With r2SCAN, we obtain for La2NaSbO6 in R-3 a cell volume per atom of 13.8 Å³/atom.

Calculations on In4CuBa in Pmma with r2SCAN yield a lightness in the CIE L*a*b* color space of 87, an a* of -1, a color parameter b* of -1 and a CIELAB chroma C* of 2.

Calculations on PdLi2P4O12 in P-1 with r2SCAN yield a hole effective mass at 8° from the b axis of 4.5 mₑ and a hole effective mass at 13° from the normal to the bc plane of 22 mₑ.

Calculations on C2H8NNaO6P2 in P-1 with r²SCAN+rVV10 yield an elastic tensor component C11 of 80.1 GPa, an elastic tensor component C12 of 19.7 GPa, an elastic tensor component C13 of 25.4 GPa, an elastic tensor component C22 of 48.7 GPa, an elastic tensor component C23 of 14.4 GPa and an elastic tensor component C33 of 51.4 GPa.

With r2SCAN, we obtain for Mg2CaSr3 in P4/mmm an average atomic basin volume of strontium from Bader analysis of 28.1 Å^3, an average atomic basin volume of calcium from Bader analysis of 58.4 Å^3 and an average atomic basin volume of magnesium from Bader analysis of 52.5 Å^3.

Calculations on Zr6ON5 in C2/m with r2SCAN yield a lightness in the CIE L*a*b* color space of 93, an a* of 0.00, a color parameter b* of 7 and a CIELAB chroma C* of 7.

With r²SCAN+rVV10, we obtain for In3Na2RbBr6 in C2/m a b-axis electron effective mass of 0.66 mₑ, an electron effective mass along a direction 4° from [001] of 0.71 mₑ and an effective mass of conduction electrons along a direction inclined 4° to the reciprocal lattice vector a* of 1.2 mₑ.

Calculations on AcCrOSe2 in C2/m with r2SCAN yield a plasma frequency of 0.80 eV, a Fermi-surface rms average of vF of 2.27 ×10⁵ m/s, a ρλ of 213 ×10⁻¹⁶ Ω m², a lowest plasma frequency ωp of 0.59 eV, a maximum plasma energy ħω_p of 0.91 eV and a ρλ product along the best axis of 184 ×10⁻¹⁶ Ω m².